hexagonal lanthanum oxide, F–Y complex (FO–YLa), charge +1, on the O site with 6 La at 2.73 Å, atom: F with 5 La at 2.76 to 2.85 Å, 1 Y at 2.86 Å and 6 O at 3.01 to 3.12 Å, part of the defect | r²SCAN ΔSCF (remark: such values missed their lab check, which had only other elements) | F 1s core-level binding energy shift relative to substitutional F on the O site in charge state +1 -0.12 eV | F 1s BE shift due to initial-state effects, relative to the F-on-O defect at q = +1 -0.12 eV | final-state component of the F 1s CLS (vs. F_O with q = +1) 0.00 eV
4H-SiC (space group P63mc), F on C's site next to Si on C's site, 4H polytype, charge +1, on the C site with 4 Si at 1.89 Å, atom: F with 2 Si at 1.79 to 1.80 Å, part of the defect | PBEsol ΔSCF on r²SCAN geometries (remark: such values missed their lab check, which had only other elements) | F 1s core-level binding energy shift relative to substitutional F on the C site in charge state +1 0.03 eV
amorphous Si3N4 with areal densities of 4.3 × 10¹⁴ NH2/cm² and 4.3 × 10¹⁴ NH/cm², F atom (in C5HF6O2, which has no bond to the surface; bonded to C; one of 6 alike) of reacted hexafluoroacetylacetone (enol) (split into C5HF6O2 (with no bond to the surface) and H (on N)), surface coverage 0.86 nm⁻² | r²SCAN ΔSCF on r²SCAN+rVV10 geometries (remark: not checked against measurements; one small patch, and a learned potential made the glass; the surface is metastable, as it has a lower form; other products may be lower) | F 1s chemical shift relative to F bonded to C in gas-phase Hhfac, mean over 6 alike atoms -2.37 eV | initial-state part of the F 1s shift (relative to F bonded to C in gaseous Hhfac, a mean over 6 such atoms) -1.56 eV | final-state (screening) part of the F 1s shift (relative to F bonded to C in gaseous Hhfac, a mean over 6 such atoms) -0.81 eV
bare (001) surface of C54-TiSi2, F atom (bonded to C, and to Ti of the surface) of intact adsorbed CH3F, surface coverage 0.64 nm⁻² | PBEsol ΔSCF on r²SCAN+rVV10 geometries (remark: not checked against measurements; the thin slab distorts; the surface is metastable, as it has a lower form) | F 1s BE shift (after adding the work function of the surface without adsorbates, reference: F attached to C in CH3F vapor) -1.47 eV
gaseous octafluorocyclobutane (C4F8), F atom (bonded to C; one of 8 alike), single molecule in vacuum | all-electron r²SCAN ΔSCF on r²SCAN+rVV10 geometries | F 1s core-electron binding energy shift (ΔCEBE) relative to F bound to H in an isolated HF molecule 0.40 eV
MgO(100) (clean surface), F atom (bonded to C; F-C 1.37 Å; one of 3 alike) of intact adsorbed hexafluoroacetylacetone (enol), surface coverage 0.71 nm⁻² | r²SCAN ΔSCF on r²SCAN+rVV10 geometries (remark: not checked against measurements; at best metastable, as a reacted form is lower; a bond of the surface opens) | F 1s chemical shift relative to F bonded to C in gas-phase Hhfac, mean over 3 alike atoms -2.35 eV | initial-state part of the F 1s shift (relative to F bonded to C in gaseous Hhfac, a mean over 3 such atoms) -1.20 eV | final-state (screening) part of the F 1s shift (relative to F bonded to C in gaseous Hhfac, a mean over 3 such atoms) -1.15 eV
clean m-HfO2(001), F atom (bonded to W, and to Hf of the surface; F-W 2.15 Å, F-surface Hf 2.13 Å) of intact adsorbed WF6, surface coverage 0.95 nm⁻² | r²SCAN ΔSCF on r²SCAN+rVV10 geometries (remark: not checked against measurements; the surface is metastable, as it has a lower form; at best metastable, as a reacted form is lower; a bond of the surface opens) | F 1s core-electron binding energy shift (ΔCEBE) relative to F bound to W in an isolated WF6 molecule -2.17 eV | initial-state contribution to the fluorine 1s chemical shift from fluorine bonded to tungsten in WF6 vapour -0.93 eV | final-state effect on the F 1s core-electron binding energy shift from F bonded to W in gaseous WF6 -1.24 eV
(101) surface of α-cristobalite SiO2 bearing 2.4 trimethylsiloxy and 2.4 OH groups per square nanometer, F atom (bonded to Si of the surface; one of 2 alike) of reacted ClF3 (split into CH3Cl (with CH3 from the slab, with no bond to the surface), CH3F (with CH3 from the slab, with no bond to the surface) and 2 × F (on Si)), surface coverage 0.61 nm⁻² | PBEsol ΔSCF on r²SCAN+rVV10 geometries (remark: not checked against measurements; one of several forms of this termination; other products may be lower) | core-level F 1s binding-energy shift relative to F bonded to Cl in gaseous ClF3, a mean over 3 such atoms -2.27 eV
bare Al(111), F atom (bonded to Al of the surface; one of 2 alike) of reacted XeF2 (split into Xe (with no bond to the surface) and 2 × F (on Al)), coverage 0.91 per nm² | PBEsol ΔSCF on r²SCAN+rVV10 geometries (remark: not checked against measurements; other products may be lower) | F 1s BE shift (after adding the work function of the surface without adsorbates, reference: F attached to Xe in XeF2 vapor) -3.45 eV
bare α-Al2O3(0001), F atom (bonded to C; F-C 1.38 Å; one of 2 alike) of intact adsorbed hexafluorobutadiene, coverage 0.73 per nm² | PBEsol ΔSCF on r²SCAN+rVV10 geometries (remark: not checked against measurements) | ΔEB(F 1s) relative to gas-phase C4F6, F bonded to C at 1.31 Å -3.62 eV
(2×1)-reconstructed Si(100) surface with one Si–NH2 and one Si–H per dimer, all Si–NH2 on the same side of the row, F atom (in C4F6; bonded to C; one of 6 alike) of reacted hexafluorobutadiene (turned into C4H4F6N2 (with H4N2 from the slab, on Si)), surface coverage 0.85 nm⁻² | r²SCAN ΔSCF on r²SCAN+rVV10 geometries (remark: not checked against measurements; other products may be lower) | core-level F 1s binding-energy shift relative to F bonded to C in gaseous C4F6, a mean over 6 such atoms -3.43 eV | initial-state effect on the fluorine 1s binding-energy shift with respect to F bound to C in gas-phase C4F6, an average over 6 such atoms -1.75 eV | final-state part of the F 1s XPS binding-energy shift relative to F bonded to C in isolated C4F6, mean over 6 such atoms -1.68 eV